Computed values

| Compound | Case | Theory | Remark | Site-to-site standard deviation of the initial-state indium 1s core-level shift [eV] | Minimum initial-state ΔBE(In 1s) referenced to the average BE [eV] | Maximum initial-state In 1s CLS (site BE minus the atoms' mean BE) [eV] |
|---|---|---|---|---|---|---|
| amorphous phase of In-Ga-Zn-O with 1:3:2 cation stoichiometry | 12 In atoms, defect-free, quenched sample 6 | r2SCAN | not checked against measurements; a learned potential made the glass | 0.24 | -0.35 | 0.51 |